Sn5Ge3O8 (P4mm) (-1.2% biaxial strain in the (001) plane) was studied in rev-vdW-DF2, where its computed lowest direct band-gap energy E_dir equals 1.520 eV.
AlAg₄Sc₅ (P4/mmm) was studied in WC (remark: doubtful: the average over energy may be far from the value at the Fermi level itself, and can even change the other way), where its electronic density of states near the Fermi level (within about 0.2 eV) equals 0.777 states/eV per atom.
Al₂Au₂SeS₃ (C2) was studied in PBEsol, where its volume per atom equals 21 Å³/atom.
Within r2SCAN, MgHg₂STe₂ (I-4m2) ((110) plane strained biaxially by +1%) is found to have an energy relative to the unstrained structure of 0.726 meV atom⁻¹ and a mean in-plane stress (negative in compression) of 0.373 GPa.
Within r2SCAN, CrHfN (P4/nmm) (uniaxial [001] strain of +1%) is found to have an electronic density of states near the Fermi level (within about 0.2 eV) of 0.471 states/eV per atom, an energy relative to the unstrained structure of 1.132 meV atom⁻¹ and a uniaxial stress (tension positive) of 3.562 GPa.
Within r2SCAN, RuW₂ (P-3m1) is found to have a computed energy gap of 0.0 eV.
Within SCAN+rVV10, CrMnTiO₆ (P312) (remark: not the ground state; doubtful: it includes the strain energy of another functional's geometry) is found to have a formation energy per atom of -2.6 eV atom⁻¹.
Within HSE06+BSE, 4H-SnS₂ (uniaxial [11-20] strain of +1%) is found to have a median photon energy of the optical transitions of 5.574 eV.
Within PET-OMat-S (machine-learned potential), ScYSi (I4/mmm) is found to have a C44 of 43.67 GPa, a ν (Hill average) of 0.229, a vL (polycrystal) of 5.775 km s⁻¹, a transverse wave speed cT in a polycrystalline solid of 3.426 km s⁻¹ and a θD from elastic constants of 398.3 K.
Al₄AgNi (P4/mmm) was studied in MN15-L, where its computed energy gap equals 0.0 eV.
Within r2SCAN, CuNi₂Au₄Co (P4mm) (remark: doubtful; without LO-TO splitting) is found to have a top zone-centre optical mode of 219 1/cm.
Within r2SCAN, Si3Ge4 (C2/m) is found to have a hole effective mass (harmonic mean over directions) of 0.147 m_0.
Ni5Cu7 (P3m1) (at 1.5 GPa) was studied in r2SCAN, where its volume per atom equals 11 Å³/atom.
TiZrCN (P4mm) was studied in r2SCAN, where its a-axis lattice constant equals 3.180 Å, its c equals 8.975 Å, its density ρ equals 6.041 g/cc and its mean nearest-neighbour distance equals 2.154 Å.
Within HSEsol, Sn₂Hf₆As (P-62m) is found to have a volume per atom of 21 Å³/atom.
Within rVV10, C₆H₄N₂O₄ (P2₁/c) (remark: doubtful) is found to have a hole effective mass (harmonic mean over directions) of 4.003 m_0.